DFT results

formula, space group, system, functional, remark, result
the aqueous cleavage of the Si-N bond of Si(NHSiH3)2F-NHSiH3 (a cluster model of silicon nitride) by HF2⁻, -, "3 further explicit waters, etchant at 1 mol/L, associative path", ωB97M-V/C-PCM//B3LYP-D4, this method missed its lab check; the change with temperature is unreliable; ωB97M-V's Si-N barriers are far below those from measured etch rates, "log10 of the Eyring rate per bond in s⁻¹ (80 °C, 1 mol/L of etchant) 4.9"
gas-phase reaction Ru(C2H5)Cp(CO)2 + Si(NH2)4 → Ru(NHSi(NH2)3)Cp(CO)2 + C2H6, -, second reactant: a molecular model of an amino group; surface modeled: silicon nitride, transition-state theory with Eckart tunneling on PW6B95-D3(BJ)//ωB97X-D3(BJ), "not checked against measurements; another of the model's groups binds in the highest saddle, which may lie too low", "log10 of the rate constant in cm³ molecule⁻¹ s⁻¹ (100 °C, high-pressure limit) -38.8; log10 of the rate constant in cm³ molecule⁻¹ s⁻¹ (200 °C, high-pressure limit) -34.2; log10 of the rate constant in cm³ molecule⁻¹ s⁻¹ (300 °C, high-pressure limit) -31.1; log10 of the rate constant in cm³ molecule⁻¹ s⁻¹ (400 °C, high-pressure limit) -28.9"
α-Al2O3, R-3c, "interstitial Co, net spin 0 μB at charge -1 and 1 μB at charge -2", HISS, this method missed its lab check, transition level above valence band (-1/-2) 8.51 eV; transition level below conduction band (-1/-2) 0.94 eV
monoclinic AlCu, "C2/m, monoclinic", "random distribution of Cu on the Al sublattice, concentration 12% on the aluminum sublattice, 6.0 per 100 sites overall", r2SCAN on PBEsol geometries, -, density of states at the Fermi level 0.21 states/(eV atom)
Ti3AlC(001)/m-HfO2(001)/Ti3AlC(001) stack, -, C atom (bonded to 6 Ti at 2.02 to 2.15 Å; 2.0 Å into the electrode from the electrode's outer plane) in a stack, LAK ΔSCF on r2SCAN geometries, atoms' shifts narrowly missed their lab check; one small model of the interface; the stack's own moments are left out, "core-level C 1s binding energy (from the Fermi level, calibrated to one measured line) 282.02 eV; core-level C 1s binding-energy shift (relative to the mean line inside the electrode) 0.02 eV"
a-InGaZnO4 functionalized with OH at 6.9 groups/nm², -, "O atom (bonded to O and Ga of the surface) of adsorbed atomic O, adsorption density 0.86 nm⁻²", r2SCAN ΔSCF on r2SCAN+rVV10 geometries, "its lab check passed, but had no case like this; one small patch, and a learned potential made the glass; the surface is metastable, as it has a lower form; a bond of the surface opens; less sure, as electrons probably drifted into a level that the hole pulls down", "core-level O 1s binding energy (from the vacuum level of the adsorbate-free surface, calibrated to one measured line) 536.29 eV; core-level O 1s binding-energy shift (relative to the substrate's own line) 1.75 eV; final-state (screening) part of the O 1s shift (relative to the substrate's own line) 0.76 eV"
Cu2O(100) with 5.6 bridging OH per nm² (a model of copper's native oxide), -, "reaction Hf(NO3)4 → Hf(NO3)3* + NO3*, 1.43 nm² cell", HSE06-D3(BJ)//r2SCAN+rVV10, r2SCAN+rVV10 missed its lab check on barriers, activation barrier (from the adsorbed state) 1.57 eV; transition-state energy (relative to the separated reactants) -0.14 eV
free-standing (011) slab of polar orthorhombic (Pca21) HfO2 with 8 cation layers, -, "c as the polar axis, 2 O removed from each side per 37 Å² cell, 2 F added for every O removed", r2SCAN+rVV10, not checked against measurements, change from the bulk in the spacing between cation layers 7 and 8 (counted from the polarization's positive face) -0.6 %